When a surface Hf atom (bonded to 6 O, and to C of the adsorbate; 1.9 Å below the adsorbate-free surface's top heavy atom) beside intact adsorbed CO on surface-hydroxylated m-HfO2(-111) (2.3 OH_t and 2.3 OH_br per nm²) (adsorbate coverage of 0.76 per nm²) is calculated with HSE06 ΔSCF on r2SCAN+rVV10 geometries (remark: its lab check passed, but had no case like this; less sure for a transition metal in a compound), the Hf 4f7/2 binding energy shift relative to the substrate peak is -0.15 eV.